LDA gives the (100) surface of polar orthorhombic zirconia (10.4 Å film) an ionization potential (IP) of 7.7 eV.
PBE+D3(BJ) gives a 2D sheet of WMoS2Se2 (Cm) (5 layers) an ionization potential (IP) of 5.0 eV.
PBE0@PBE predicts that the (10-10) surface of 4H-silicon carbide (P6_3mc) (10.7 Å film, hydrogen-capped) has an ionization potential (IP) of 5.9 eV.
PBE predicts that a 2D sheet of Ga3TeSe2 has an ionization potential (IP) of 5.5 eV.
HSE06@PBE gives the (100) surface of In2GaP2As (Imm2) (6.2 Å film) an ionization potential (IP) of 5.6 eV.
PBE0+D3(BJ)-ATM gives the (11-20) surface of ScCdInO4 (R3m) (8.5 Å film) an ionization potential (IP) of 6.7 eV.
PBE gives the (010) surface of CdPbO2 (P2_1/m) (4.0 Å film) an ionization potential (IP) of 5.0 eV.
r2SCAN predicts that the (010) surface of SbPO4 (antimony phosphate) (P2_1/m) (7.3 Å film) has an ionization potential (IP) of 7.2 eV.
PBE+D3 gives the (10-10) surface of SnGe (P63mc) (7.5 Å film, hydrogen-capped) an ionization potential (IP) of 4.2 eV.
HSE06@PBE gives the (10-10) surface of 2H-SiGe (6.8 Å film, hydrogen-capped) an ionization potential (IP) of 4.9 eV.
r²SCAN+rVV10 gives a 2D sheet of SnGeS2Se2 (Pm) (1 layer) (remark: doubtful) an ionization potential (IP) of 6.1 eV.
PBE+D3(BJ) gives the (11-20) surface of InGaNAs (P3m1) (3.7 Å film) an ionization potential (IP) of 5.2 eV.
PBEsol predicts that the (010) surface of Hf3SiO8 (Cmmm) (9.9 Å film) has an ionization potential (IP) of 7.1 eV.
HSE06@PBE gives the (100) surface of GeSiO4 (Cmmm) (9.1 Å film) an ionization potential (IP) of 9.2 eV.
PBEsol+D3(BJ) gives the (10-10) surface of layered hexagonal aluminum nitride (P6_3/mmc) (8.6 Å film) an ionization potential (IP) of 4.8 eV. Experimentally, AlN (P63mc) has an ionisation energy of 9.5 eV (air-exposed epitaxial film, unchanged after sputter and anneal, synchrotron ARUPS).
r2SCAN gives the (001) surface of anatase HfO2 (I41/amd) (5.3 Å film) an ionization potential (IP) of 6.1 eV.